DFT results

Al5Cu2CoRh2 (Amm2, no. 38), (0 1 0) surface plane, 6.3 Å film
functional: DFT-r2SCAN
remark: doubtful
electron work function: 4.8 eV

NbLaPO (P4/nmm, no. 129), (1 0 0) surface plane, 12.0 Å film
functional: DFT-PBEsol
electron work function: 3.5 eV

LaIrSbO (P4/nmm), (100) surface, 8.4 Å film
functional: DFT-PBEsol
electron work function: 3.6 eV

TaPd3 (Pmmn), (100) surface, 4.5 Å film
functional: rev-vdW-DF2
electron work function: 5.2 eV

Pd3CuIn2 (P4/mmm), (110) surface, 4.6 Å film
functional: DFT-r2SCAN
remark: doubtful
electron work function: 4.5 eV

GaLiSi (F-43m, no. 216), (1 1 0) surface plane, 10.3 Å film
functional: DFT-HSE06
electron work function: 4.2 eV

Cu2Sr3Ge3 (Cmcm, no. 63), (0 1 0) surface plane, 11.4 Å film
functional: AM05
electron work function: 2.4 eV

SnY2C (P63/mmc, no. 194), (10-10) surface plane, 9.3 Å film
functional: DFT-HSE06
electron work function: 2.8 eV